DFT results

Calculations on LiO (P-62m) with r2SCAN meta-GGA yield a κ_l,avg (300 K) of 8.498 W/m·K, a lattice contribution to the thermal conductivity normal to the c axis at room temperature of 7.648 W/m·K, a c-axis phonon thermal conductivity κ_ph at room temperature of 10.20 W/m·K and a κ_l,avg (300 K, no isotope scattering) of 8.542 W/m·K.
With PET-OMat-S (machine-learned potential), we obtain for Mg3BN3 (P4/mmm) (Pmmm initial structure) a κ_l,avg (300 K) of 13.81 W/m·K, a lattice contribution to the thermal conductivity normal to the c axis at room temperature of 15.76 W/m·K, a c-axis phonon thermal conductivity κ_ph at room temperature of 9.918 W/m·K and a κ_l,avg (300 K, no isotope scattering) of 14.21 W/m·K.